Computed values

Task: estimate the DD-RSH-CAM result for H on Te's site in rhombohedral Bi2Te3 (R-3m) (on the 6c site with 3 Bi + 2 Te neighbours at a mean 3.36 Å) (remark: a charge may not be stable; spin-orbit coupling matters here, and is left out; this method missed its lab check).
Answer: trap level Et − Ev (+1/-3) 0.49 eV and trap depth Ec − Et (+1/-3) 0.20 eV

Task: estimate the rev-vdW-DF2//r2SCAN+rVV10 result for the reaction 1/2 O2(g) → O(surface) on initially bare Si-Co-Si-trilayer-terminated CoSi₂(111) after adsorption of 12.8 O per nm² (lateral cell area of 1.10 nm²) (remark: not checked against measurements; a rebuilt layer, which a real surface needn't reach).
Answer: mean energy of reaction for building up this coverage from zero -3.94 eV and mean energy change of the reaction on going from 8.2 nm⁻² to this coverage -4.44 eV

Q: What does TASK give for a polar-face SiO₂/4H-SiC structure with one Si atom near the interface replaced by N (0.6 Å from the SiO₂/4H-SiC(0001̄) interface (C face, interface 2), on the SiC side, site bonded to 4 C) (remark: one site in one model; includes a wider rearrangement of the stack; the same calculation in HSE06 missed its lab check)?
A: The ε(+1/0) − E_VBM, 4H-SiC is 1.68 eV and the ε(0/-1) − E_VBM, 4H-SiC is 2.15 eV.

Q: What does RPBE on r2SCAN+rVV10 geometries give for a shorted capacitor of wurtzite Al0.67Sc0.33N (0001) between Mo(110) electrodes (8 cation planes thick, ordered alloy with zigzag chains of the rarer cation, bcc Mo strained to fit the film, abrupt single-domain model, with Pt in place of the metal of the electrode's first plane at its top interface, polarized away from the top interface) (remark: the same calculation in HSE06 missed its lab check; an electrode reconstructed)?
A: The electron injection barrier at the electrode from which the polarization points away is 1.66 eV, the Φn (P pointing toward the interface) is 1.17 eV, the Φp (P pointing away from the interface) is 1.16 eV and the Φp (P pointing toward the interface) is 1.64 eV.